Within HSE06, Pb3SnSe4 in C2/m is found to have a calculated Eg of 0.47 eV.
Within r²SCAN+rVV10, a neutral missing Te atom (VTe) (site 3 of 4) in triclinic MoTe8TiW2 in P1 (24-atom supercell, referenced to the pure elements) is found to have a defect formation energy of 3.29 eV.